Relaxed structures from a DFT study of a free-standing (010) film of 10 cation layers cut from β (C2/m) Ga2O3; indexed on a 12.2 × 3.0 × 5.8 Å cell, with 2 × (O replaced by 2 Cl) on each face per 69 Å² cell

They can include metastable forms, forms that only their symmetry keeps from distorting, and reference structures, such as a clean host or a free molecule. Many lattices were held, and may come from another functional. Learned potentials proposed many of the starting structures, and made any amorphous part.

A film (8 Cl, 40 Ga and 56 O atoms), relaxed in r2SCAN+rVV10:
104
Lattice="5.8131 0 0 2.8975 11.8942 0 0 0 31.7" pbc="T T F"
Cl 5.062 8.08 6.998
Cl 4.045 3.669 7.135
Cl 5.668 11.407 7.45
O 5.735 1.203 8.39
Cl 2.617 9.784 8.549
Ga 3.83 11.651 8.705
Ga 4.024 0.946 8.826
Ga 4.86 6.927 8.777
O 3.22 5.924 9.014
Ga 3.136 4.017 9.088
O 6.245 5.838 9.108
O 2.66 2.075 9.165
Ga 2.648 6.935 10.439
O 4.332 7.845 10.422
Ga 5.879 4.81 10.512
O 7.137 11.83 10.458
O 4.348 11.862 10.466
O 1.669 3.847 10.583
O 4.319 3.831 10.6
O 7.063 8.106 10.606
Ga 1.556 1.896 10.678
Ga 7.34 9.951 10.731
Ga 5.586 7.799 11.887
Ga 4.416 1.006 11.993
O 6.016 1.904 12.026
O 5.826 5.886 12.041
O 2.806 5.956 12.024
O 5.893 9.83 12.046
Ga 4.358 10.846 12.016
O 2.845 2.01 12.133
Ga 3.067 4.056 12.081
O 2.764 9.964 12.123
Ga 2.88 7.021 13.527
O 4.498 7.898 13.5
O 4.338 0.018 13.553
Ga 1.391 1.876 13.614
O 1.608 3.862 13.568
O 4.241 3.969 13.596
Ga 5.844 4.879 13.569
O 7.125 8.021 13.586
O 4.411 11.846 13.57
Ga 7.345 9.976 13.653
Ga 5.719 7.837 15.019
Ga 4.36 1.063 15.074
O 5.967 1.955 15.089
O 2.776 2.053 15.107
Ga 3.004 4.061 15.084
O 5.871 5.909 15.092
O 2.867 5.987 15.065
O 5.942 9.834 15.091
O 2.753 9.933 15.146
Ga 4.359 10.817 15.106
O 4.31 0.039 16.605
Ga 1.363 1.887 16.611
O 1.593 3.895 16.59
O 4.215 3.992 16.606
Ga 5.821 4.885 16.622
Ga 2.905 7.025 16.59
O 4.511 7.909 16.551
O 7.135 8.007 16.605
O 4.398 11.855 16.63
Ga 7.358 10.005 16.678
Ga 5.733 7.866 18.043
Ga 4.338 1.068 18.129
O 5.941 1.979 18.1
O 2.761 2.086 18.128
Ga 2.98 4.071 18.082
O 5.845 5.93 18.144
O 2.856 5.995 18.127
O 5.953 9.821 18.109
O 2.767 9.944 18.196
Ga 4.385 10.82 18.167
Ga 1.304 1.891 19.615
O 1.526 3.938 19.564
O 4.503 7.877 19.574
O 4.357 0.061 19.657
O 4.168 4.043 19.669
Ga 5.768 4.942 19.704
Ga 2.908 6.994 19.681
O 7.188 8.012 19.651
O 4.46 11.886 19.67
Ga 7.496 10.043 19.811
Ga 2.815 4.051 21.017
Ga 5.741 7.892 20.966
O 2.703 2.1 21.112
O 5.867 2.117 21.096
O 6.018 9.737 21.09
Ga 4.307 1.137 21.186
O 2.923 5.979 21.231
O 5.947 6.012 21.238
O 2.936 9.996 21.276
Ga 4.618 10.906 21.253
O 1.715 3.872 22.532
O 3.946 0.113 22.593
Ga 1.238 1.93 22.608
O 1.157 0.022 22.68
Ga 6.166 5.003 22.869
Ga 8.227 10.916 22.924
Ga 3.443 6.189 22.993
Cl 4.655 8.057 23.147
O 4.456 4.745 23.311
Cl 1.606 6.435 24.247
Cl 6.146 2.274 24.563
Cl 8.029 9.762 24.702

A film (8 Cl, 40 Ga and 56 O atoms), relaxed in r2SCAN+rVV10:
104
Lattice="5.8131 0 0 2.8975 11.8942 0 0 0 32.1" pbc="T T F"
Cl 3.185 0.162 6.994
Cl 3.975 3.882 7.398
Cl 5.122 8.321 7.571
Ga 3.907 1.764 8.195
O 5.576 1.576 8.928
Cl 2.433 9.837 8.933
Ga 4.873 7.023 9.231
O 2.623 2.326 9.42
O 3.163 6.04 9.411
O 6.139 5.775 9.456
Ga 3.016 4.186 9.591
Ga 8.666 11.865 9.646
O 1.425 0.015 10.798
Ga 5.843 4.847 10.947
Ga 2.673 6.984 10.925
O 4.333 7.872 10.89
O 7.244 11.759 10.916
Ga 1.624 1.937 10.976
O 4.256 3.938 11.028
O 1.64 3.917 11.058
O 7.015 8.052 11.055
Ga 7.268 9.885 11.187
Ga 4.44 1.039 12.367
O 6.045 1.936 12.376
Ga 5.566 7.809 12.378
Ga 4.317 10.888 12.373
O 2.857 2.022 12.482
Ga 3.047 4.079 12.532
O 5.813 5.904 12.485
O 2.806 5.986 12.486
O 5.842 9.841 12.476
O 2.767 9.914 12.54
O 4.343 0.045 13.942
O 4.398 11.86 13.95
Ga 1.378 1.886 13.979
O 1.607 3.871 13.988
O 4.237 3.968 14.029
Ga 5.837 4.881 14.001
Ga 2.858 7.049 13.988
O 4.479 7.913 13.97
O 7.1 8.042 14.015
Ga 7.344 10.007 14.071
Ga 4.357 1.077 15.471
O 5.966 1.966 15.478
O 2.767 2.058 15.503
Ga 2.997 4.063 15.514
O 5.864 5.918 15.519
O 2.855 5.993 15.506
Ga 5.715 7.853 15.466
O 5.941 9.859 15.511
Ga 4.356 10.837 15.493
O 2.75 9.95 15.558
O 4.306 0.058 17.008
Ga 1.356 1.894 17.006
O 1.587 3.902 17.006
O 4.21 3.998 17.032
Ga 5.815 4.893 17.047
Ga 2.9 7.036 17.026
O 4.503 7.925 16.987
O 7.129 8.022 17.025
O 4.391 11.864 17.028
Ga 7.352 10.026 17.088
Ga 4.33 1.083 18.534
O 5.936 1.989 18.502
O 2.752 2.095 18.539
Ga 2.97 4.079 18.504
Ga 5.73 7.88 18.474
O 5.949 9.837 18.528
O 5.837 5.942 18.566
O 2.848 6.004 18.557
O 2.758 9.955 18.604
Ga 4.376 10.831 18.566
Ga 1.295 1.899 20.019
O 1.516 3.948 19.979
O 4.495 7.889 20
O 1.551 0 20.072
O 4.348 0.077 20.064
O 4.161 4.052 20.091
Ga 5.759 4.954 20.127
Ga 2.901 7.008 20.109
O 7.177 8.021 20.069
Ga 7.478 10.058 20.216
Ga 2.804 4.059 21.433
Ga 5.733 7.904 21.391
O 2.693 2.108 21.522
O 5.86 2.126 21.504
O 6.006 9.751 21.502
Ga 4.298 1.149 21.596
O 2.917 5.988 21.655
O 5.94 6.023 21.662
O 2.918 10.005 21.681
Ga 4.599 10.912 21.654
O 1.707 3.879 22.947
O 3.941 0.132 23.008
Ga 1.232 1.933 23.015
O 1.148 0.026 23.086
Ga 6.161 5.011 23.294
Ga 8.214 10.926 23.332
Ga 3.439 6.2 23.415
Cl 4.648 8.073 23.566
O 4.454 4.761 23.746
Cl 1.602 6.442 24.669
Cl 6.141 2.276 24.972
Cl 8.008 9.766 25.106

A film (8 Cl, 40 Ga and 56 O atoms), relaxed in r2SCAN+rVV10:
104
Lattice="5.8131 0 0 2.8975 11.8942 0 0 0 32.4" pbc="T T F"
Cl 4.022 0.303 7.018
Cl 4.359 3.997 7.438
Cl 5.221 8.345 7.531
Ga 4.278 1.97 8.327
Cl 2.549 9.788 8.89
Ga 4.924 7.067 9.204
O 5.863 1.675 9.277
O 2.774 2.383 9.318
O 3.198 6.084 9.337
O 6.195 5.828 9.443
Ga 3.044 4.245 9.563
Ga 2.93 11.792 9.637
Ga 1.532 1.953 10.776
O 7.267 11.732 10.823
O 4.411 11.867 10.754
Ga 5.866 4.881 10.915
Ga 2.692 7 10.87
O 4.355 7.883 10.858
O 1.645 3.917 10.955
O 4.279 3.98 10.987
O 7.023 8.056 10.994
Ga 7.273 9.878 11.146
Ga 4.41 1.05 12.269
O 6.03 1.918 12.287
Ga 4.336 10.884 12.331
O 2.826 2.026 12.356
O 2.808 5.974 12.415
Ga 5.588 7.805 12.352
O 5.862 9.832 12.447
Ga 3.039 4.052 12.476
O 5.83 5.907 12.462
O 2.783 9.907 12.483
O 4.334 0.048 13.849
Ga 1.364 1.886 13.871
O 1.601 3.863 13.916
Ga 2.857 7.025 13.928
O 4.474 7.899 13.924
O 4.405 11.864 13.893
O 4.225 3.957 13.979
Ga 5.828 4.863 13.966
O 7.101 8.028 13.954
Ga 7.342 10.007 14.001
Ga 4.355 1.082 15.378
O 5.965 1.97 15.392
O 2.764 2.06 15.431
O 2.847 5.976 15.449
Ga 5.714 7.831 15.411
O 5.94 9.849 15.449
Ga 4.358 10.838 15.427
Ga 2.997 4.051 15.483
O 5.856 5.895 15.486
O 2.753 9.948 15.477
O 4.307 0.061 16.916
Ga 1.354 1.904 16.919
O 4.496 7.902 16.925
O 1.587 3.895 16.971
O 4.199 3.987 17.011
Ga 5.809 4.873 17.025
Ga 2.891 7.012 16.974
O 7.122 8.001 16.953
Ga 7.347 10.02 16.992
O 4.4 11.874 16.953
Ga 4.335 1.095 18.436
O 5.938 1.999 18.423
Ga 5.719 7.843 18.401
O 5.96 9.822 18.448
O 2.749 2.094 18.487
Ga 2.985 4.071 18.532
O 2.842 5.986 18.509
O 2.774 9.951 18.479
Ga 4.391 10.824 18.474
O 5.829 5.908 18.554
O 4.333 0.049 19.939
Ga 1.311 1.904 19.926
O 4.465 7.941 19.919
O 1.524 3.93 20.048
O 7.199 8.017 19.955
O 4.44 11.876 19.987
O 4.132 4.038 20.115
Ga 5.752 4.907 20.134
Ga 2.911 6.966 20.071
Ga 7.473 10.045 20.05
Ga 5.787 7.971 21.256
O 2.705 2.039 21.448
O 5.884 1.974 21.415
O 6.037 9.793 21.407
Ga 4.297 1.073 21.486
O 2.893 9.967 21.543
Ga 4.557 10.852 21.533
Ga 2.816 4.003 21.627
O 2.834 5.984 21.648
O 5.792 6.118 21.581
Ga 1.306 1.71 22.839
Ga 4.315 6.059 22.766
O 3.965 0.124 22.957
O 1.572 3.571 23.086
O 4.295 4.281 23.122
O 4.048 11.766 23.066
Ga 8.136 10.781 23.198
Cl 4.696 8.063 23.513
Ga 5.878 3.982 24.074
Cl 7.836 9.504 24.871
Cl 5.791 1.956 24.962
Cl 6.133 5.65 25.382

A film (8 Cl, 40 Ga and 56 O atoms), relaxed in r2SCAN+rVV10:
104
Lattice="5.8131 0 0 2.8975 11.8942 0 0 0 31.7" pbc="T T F"
Cl 3.641 3.794 6.981
Cl 4.67 8.202 7.109
Cl 3.055 0.472 7.405
O 2.99 10.691 8.323
Cl 6.101 2.109 8.51
Ga 4.893 0.236 8.66
Ga 3.852 4.953 8.756
Ga 4.698 10.931 8.775
O 5.498 5.948 8.992
O 2.477 6.055 9.078
Ga 5.582 7.855 9.062
O 6.058 9.801 9.127
O 4.371 0.021 10.421
O 1.582 0.055 10.407
O 4.374 4.037 10.405
Ga 6.056 4.943 10.426
Ga 2.836 7.074 10.489
O 1.652 3.783 10.578
O 7.044 8.034 10.556
O 4.398 8.051 10.574
Ga 7.153 9.987 10.643
Ga 1.377 1.936 10.682
Ga 3.12 4.092 11.872
Ga 4.298 10.88 11.941
Ga 4.356 1.038 11.97
O 2.819 2.053 12.01
O 5.904 5.927 12.006
O 2.888 6.004 12.02
O 2.698 9.981 11.984
O 5.949 1.924 12.072
Ga 5.649 7.827 12.057
O 5.868 9.876 12.097
O 4.303 0.038 13.524
O 4.213 3.992 13.486
Ga 5.832 4.868 13.515
Ga 2.874 7.012 13.549
O 7.107 8.025 13.537
O 4.376 11.873 13.499
Ga 1.373 1.918 13.594
O 1.593 3.874 13.551
O 4.478 7.921 13.575
Ga 7.324 10.006 13.573
Ga 2.993 4.065 15.008
O 2.754 9.929 15.044
Ga 4.358 10.823 15.014
Ga 4.351 1.067 15.059
O 5.953 1.96 15.081
O 2.77 2.056 15.051
O 5.846 5.904 15.051
O 2.85 5.993 15.078
Ga 5.713 7.827 15.069
O 5.944 9.836 15.068
O 4.403 11.848 16.543
O 4.316 0.026 16.583
Ga 1.355 1.892 16.586
O 1.578 3.892 16.561
O 4.194 3.998 16.55
Ga 5.807 4.878 16.588
Ga 2.908 7.019 16.61
O 4.514 7.914 16.598
O 7.13 7.998 16.565
Ga 7.361 9.993 16.566
O 2.75 2.063 18.039
Ga 2.967 4.062 18.049
Ga 4.401 10.79 18.047
Ga 4.317 1.059 18.119
O 5.93 1.938 18.109
O 5.859 5.916 18.12
O 2.868 6.001 18.142
Ga 5.753 7.826 18.091
O 5.984 9.8 18.092
O 2.798 9.894 18.058
O 1.489 3.874 19.514
O 4.452 11.841 19.535
Ga 1.335 1.849 19.585
O 4.16 4.061 19.601
O 7.229 8.005 19.601
Ga 7.442 9.995 19.567
O 7.182 11.878 19.616
Ga 5.769 4.915 19.687
Ga 2.979 6.972 19.719
O 4.588 7.865 19.69
O 2.836 2.158 20.841
Ga 2.826 4.063 21.004
Ga 5.895 7.763 21.096
O 6.019 9.785 21.118
O 2.894 10.131 21.136
Ga 4.136 0.915 21.229
Ga 4.545 10.969 21.164
O 5.926 1.411 21.319
O 2.886 5.942 21.251
O 5.853 5.872 21.27
O 2.631 0.199 22.295
O 1.478 3.631 22.26
O 7.209 8.025 22.447
Ga 7.451 9.811 22.482
Ga 1.477 1.786 22.603
Ga 6.189 4.927 22.935
Ga 2.557 6.683 22.98
Cl 4.251 3.982 23.332
Cl 4.395 7.817 23.387
O 1.459 5.792 24.064
Cl 7.794 10.987 24.185
Cl 1.178 1.72 24.719

A film (8 Cl, 40 Ga and 56 O atoms), relaxed in r2SCAN+rVV10:
104
Lattice="5.8131 0 0 2.8975 11.8942 0 0 0 32.4" pbc="T T F"
Cl 3.679 3.802 7.012
Cl 4.696 8.206 7.148
Cl 3.059 0.481 7.468
O 2.994 10.687 8.401
Cl 6.109 2.104 8.567
Ga 4.895 0.235 8.723
Ga 3.868 4.959 8.79
Ga 4.703 10.941 8.846
O 5.509 5.956 9.044
O 2.49 6.06 9.105
Ga 5.593 7.864 9.107
O 6.067 9.811 9.181
O 4.379 4.038 10.443
O 4.372 0.027 10.483
O 1.584 0.057 10.477
Ga 6.058 4.946 10.476
Ga 2.844 7.077 10.517
O 1.653 3.785 10.627
O 7.053 8.039 10.602
O 4.404 8.058 10.615
Ga 1.376 1.938 10.743
Ga 7.163 9.992 10.698
Ga 3.127 4.09 11.91
Ga 4.355 1.04 12.036
O 2.889 6.003 12.049
O 2.699 9.987 12.047
Ga 4.3 10.884 12.015
O 5.95 1.924 12.133
O 2.819 2.056 12.066
O 5.907 5.932 12.054
Ga 5.652 7.833 12.099
O 5.872 9.882 12.149
O 4.213 3.991 13.525
O 4.301 0.048 13.594
O 1.588 3.869 13.608
Ga 5.832 4.869 13.56
Ga 2.871 7.016 13.571
O 4.474 7.926 13.612
O 7.106 8.032 13.586
Ga 7.321 10.018 13.633
O 4.373 11.87 13.577
Ga 1.369 1.913 13.657
Ga 2.993 4.061 15.047
Ga 4.353 1.07 15.138
O 2.767 2.049 15.111
O 5.958 1.955 15.149
O 5.844 5.907 15.095
O 2.839 5.989 15.095
Ga 5.709 7.836 15.105
O 2.738 9.943 15.115
O 5.936 9.851 15.121
Ga 4.346 10.829 15.105
Ga 1.372 1.882 16.648
O 1.585 3.875 16.626
O 4.202 3.979 16.573
Ga 5.811 4.866 16.621
Ga 2.884 7.033 16.609
O 4.49 7.927 16.612
O 7.106 8.017 16.609
Ga 7.332 10.016 16.632
O 4.398 11.843 16.644
O 4.321 0.048 16.675
O 2.795 2.036 18.117
Ga 2.992 4.07 18.086
O 5.863 5.901 18.148
O 2.859 5.997 18.119
Ga 5.7 7.822 18.108
O 2.74 9.932 18.138
Ga 4.381 1.056 18.235
O 5.998 1.918 18.201
O 5.932 9.836 18.151
Ga 4.345 10.824 18.184
Ga 1.478 1.859 19.638
O 1.595 3.867 19.621
O 4.236 4.005 19.559
O 4.474 7.9 19.649
O 7.103 7.988 19.596
Ga 7.341 9.988 19.629
Ga 5.849 4.87 19.7
Ga 2.882 6.99 19.676
O 4.348 11.822 19.741
O 4.305 0.014 19.772
O 2.758 2.09 21.034
Ga 3.092 3.982 21.074
O 2.584 5.888 21.103
Ga 5.773 7.792 21.051
O 2.749 9.763 21.135
O 5.666 5.91 21.216
O 5.875 9.773 21.163
Ga 4.284 10.782 21.298
Ga 4.06 0.909 21.405
Cl 5.845 2.249 21.617
O 6.892 7.953 22.606
Ga 7.299 9.792 22.562
O 3.79 4.109 22.756
Ga 2.354 6.63 22.81
O 7.319 11.682 22.798
Ga 4.928 5.483 22.909
O 4.494 11.629 22.855
O 4.042 7.041 23.288
Ga 0.166 0.036 23.886
Cl 6.86 5.176 24.076
Cl 2.524 9.775 24.659
Cl 5.868 1.508 25.388
